We ran Boltzmann transport at a constant relaxation time (r2SCAN's bands fitted to HSE06's, with spin-orbit coupling) on Zr7I6Br8 (R3, rhombohedral) (temperature: 900, bands: hse06) and found that its thermopower of the undoped material at 900 K is 70 uV/K.